Calculated properties

Task: estimate the G0W0 from r²SCAN result for GaSeBr (No. 14).
Answer: minimum direct G0W0 band gap (r2SCAN starting point) 3.99 eV and smallest vertical gap minus band gap by single-shot GW on r2SCAN orbitals 0.00 eV

Task: estimate the HSE06 result for tetragonal lead tin tetrafluoride.
Answer: volume 17 A^3/atom

Task: estimate the r²SCAN+rVV10 result for Pb4MnSe5 (R-3m).
Answer: electron effective mass in the lightest direction 0.18 m_e, m*e along the heaviest axis 0.36 m_e, conduction-band density of states effective mass 0.80 m_e, energy of the next band above the CBM at the same k-point, relative to the CBM 0.22 eV, minimum energy separation to the next conduction band for states near the CBM 0.09 eV and smallest principal effective mass of holes 0.16 m_e

Q: What does an independent-particle absorption spectrum (r²SCAN, shifted to HSE06's gap) give for K2PdH2 (Fdd2) (gap: HSE06, wavelength: 589, thickness: 500)?
A: The calculated optical absorption edge minus bandgap is 0.11 eV, the n at 589 nm is 2.37 and the birefringence value (Δn) at λ = 589 nm is 0.780.

Q: What does r2SCAN give for thorium monosilicide (No. 225)?
A: The mass density is 7.80 g cm⁻³, the ΔE vs. competing phases is 9 meV per atom, the energy of cohesion is 6.01 eV/atom and the density of states at the Fermi level is 0.27 per eV per atom.
Measurements on ThSi (Pnma) find a density of 9.03 g/cm³.

Q: What does r²SCAN+rVV10 give for NbO2I (Ama2)?
A: The formation energy per atom is -2.2 eV/atom.

Q: What does r²SCAN+rVV10 give for magnesium tetraphosphide (No. 14)?
A: The net spin moment is 0.0 μB per atom.

Q: What does r2SCAN give for Zr3C2N (No. 139)?
A: The net spin moment is 0.0 μB per atom.

Q: What does r²SCAN+rVV10 with independent particles and HSE06's gap give for K3BAs2 (No. 15)?
A: The IPA optical dielectric constant is 4.96, the polarization-dependent absorption edge shift is 0.37 eV, the maximum theoretical power conversion efficiency (PCE) of a solar absorber layer 500 nm thick is 8.4 % and the abs. coeff. (589 nm) is 0.00 per μm.

Task: estimate the PBEsol result for LiBaAuSbAs (No. 129).
Answer: electrical resistivity at 300 K 32 μΩ-cm

Task: estimate the r²SCAN+rVV10 result for La4AsP3 (No. 221).
Answer: mass density 5.34 g cm⁻³, ΔE vs. competing phases 4 meV per atom and energy of cohesion 5.64 eV/atom

Q: What does r2SCAN give for CuSeS (No. 31)?
A: The volume is 18 A^3/atom.

Task: estimate the r2SCAN result for BaAgO2 (No. 123).
Answer: ⟨ε2^inter⟩ (λ = 800–2500 nm) 0.3, spectrally averaged (700–1350 nm) volume-normalised absorption of a small nanosphere in water 14.9 μm² per μm³ and spectrally averaged (400–700 nm) volume-normalised absorption of a small nanosphere in water 26.0 μm² per μm³

Q: What does r2SCAN give for Ga2Al3Ge4 (No. 164)?
A: The mass density is 5.24 g cm⁻³, the ΔE vs. competing phases is 286 meV per atom, the energy of cohesion is 3.27 eV/atom and the density of states at the Fermi level is 0.39 per eV per atom.

Q: What does r²SCAN+rVV10 give for Ga4SnS4 (No. 205)?
A: The mass density is 4.40 g cm⁻³, the ΔE vs. competing phases is -3 meV per atom and the energy of cohesion is 3.79 eV/atom.

Q: What does r²SCAN+rVV10 with independent particles and HSE06's gap, at long wavelengths give for BaCu2O2 (No. 141)?
A: The IPA birefringence Δn(0) in the static limit is 0.027 and the static refractive index in the independent-particle approximation is 2.25.